Calculated properties

At the PBE level, BaCuAs in P63/mmc shows a ρ of 5.98 g cm⁻³, an atomization energy per atom of 3.57 eV per atom and a DOS at the Fermi level of 0.09 per eV per atom. At the r2SCAN+rVV10 level, WTc2Si in Fm-3m shows a ρ of 12.18 g cm⁻³, an atomization energy per atom of 6.95 eV per atom and a DOS at the Fermi level of 0.28 per eV per atom. According to PBE, AcPt3Al2 in P6/mmm has a ρ of 12.58 g cm⁻³, an energy above the lowest-energy combination of other phases of -6 meV per atom, an atomization energy per atom of 5.60 eV per atom and a DOS at the Fermi level of 0.34 per eV per atom. At the r2SCAN level, CaInCl3 in Cmcm shows a ρ of 3.04 g cm⁻³, an energy above the lowest-energy combination of other phases of 0 meV per atom and an atomization energy per atom of 3.71 eV per atom. According to r2SCAN+rVV10, AlOBr in Pmmn has a ρ of 4.15 g cm⁻³, an energy above the lowest-energy combination of other phases of 50 meV per atom and an atomization energy per atom of 5.07 eV per atom. At the r2SCAN level, Na3ErCl6 in C2/m shows a ρ of 2.83 g cm⁻³ and an energy above the lowest-energy combination of other phases of -1 meV per atom. According to r2SCAN, KLuSnO4 in Pnma has a ρ of 6.83 g cm⁻³, an energy above the lowest-energy combination of other phases of 13 meV per atom and an atomization energy per atom of 5.39 eV per atom. According to r2SCAN+rVV10, CaSeO3 in R-3 has a ρ of 3.63 g cm⁻³, an energy above the lowest-energy combination of other phases of 120 meV per atom and an atomization energy per atom of 4.65 eV per atom. According to r2SCAN, CaV2O6 in C2/m has a ρ of 3.10 g cm⁻³, an energy above the lowest-energy combination of other phases of -12 meV per atom and an atomization energy per atom of 5.98 eV per atom. In experiments on Li2O (Fm-3m), the density is 2013 kg/m³ (298 K) and the cohesive energy is 4.035 eV per atom (atomization energy of the solid, per formula unit). According to r2SCAN, antifluorite Li2O has a ρ of 2.08 g cm⁻³ and an atomization energy per atom of 3.98 eV per atom. At the r2SCAN level, Li3Mg2SbTe2 in R3m shows a ρ of 3.61 g cm⁻³, an energy above the lowest-energy combination of other phases of 25 meV per atom and an atomization energy per atom of 2.86 eV per atom. According to r2SCAN, Cs3AlO3 in C2/m has a ρ of 4.93 g cm⁻³, an energy above the lowest-energy combination of other phases of 8 meV per atom and an atomization energy per atom of 4.11 eV per atom. According to r2SCAN, Re2RuOs2 in P63/mmc has a ρ of 20.01 g cm⁻³, an energy above the lowest-energy combination of other phases of 20 meV per atom, an atomization energy per atom of 7.60 eV per atom and a DOS at the Fermi level of 0.63 per eV per atom. According to r2SCAN+rVV10, Ba3NiCu in P-6m2 has a ρ of 4.59 g cm⁻³ and an atomization energy per atom of 3.11 eV per atom. Experimentally, BaGe2 (I41/amd) has a density of 5.6 g/cm³ (alpha-ThSi2 type, high-pressure phase, measured density). At the PBE level, ThSi2-type BaGe2 in I41/amd shows a ρ of 5.45 g cm⁻³, an energy above the lowest-energy combination of other phases of 26 meV per atom, an atomization energy per atom of 3.64 eV per atom and a DOS at the Fermi level of 0.40 per eV per atom. According to PBE, ThCr2Si2-type LaCo2Si2 in I4/mmm has a ρ of 6.44 g cm⁻³, an energy above the lowest-energy combination of other phases of -55 meV per atom, an atomization energy per atom of 5.40 eV per atom and a DOS at the Fermi level of 0.67 per eV per atom. At the r2SCAN level, CaCu5-type LaCu5 in P6/mmm shows a ρ of 8.14 g cm⁻³, an energy above the lowest-energy combination of other phases of -17 meV per atom, an atomization energy per atom of 4.04 eV per atom and a DOS at the Fermi level of 0.63 per eV per atom. At the r2SCAN level, Pb7Bi2Te10 in R-3m shows a ρ of 7.71 g cm⁻³, an energy above the lowest-energy combination of other phases of 34 meV per atom, an atomization energy per atom of 2.88 eV per atom and a DOS at the Fermi level of 0.05 per eV per atom. According to r2SCAN, Er2ScNi2 in C2/m (non-spin-polarized) has a ρ of 8.10 g cm⁻³ and a DOS at the Fermi level of 0.738 per eV per atom. At the r2SCAN level, Cu2HfGeS4 in Cm shows a ρ of 5.71 g cm⁻³ and an energy above the lowest-energy combination of other phases of 77 meV per atom. At the r2SCAN level, LaAcAl4 in P6/mmm shows a ρ of 4.87 g cm⁻³, an energy above the lowest-energy combination of other phases of 14 meV per atom, an atomization energy per atom of 4.13 eV per atom and a DOS at the Fermi level of 0.54 per eV per atom. At the r2SCAN level, UHfN2 in R-3m shows a ρ of 14.11 g cm⁻³, an energy above the lowest-energy combination of other phases of -43 meV per atom, an atomization energy per atom of 7.14 eV per atom and a DOS at the Fermi level of 0.33 per eV per atom. At the r2SCAN level, TbCoSn2 in Cmcm shows a ρ of 8.63 g cm⁻³, an energy above the lowest-energy combination of other phases of 123 meV per atom and a DOS at the Fermi level of 0.46 per eV per atom. At the r2SCAN+rVV10 level, LiBiO2 in P-3m1 shows a ρ of 7.48 g cm⁻³, an energy above the lowest-energy combination of other phases of 280 meV per atom and an atomization energy per atom of 3.83 eV per atom.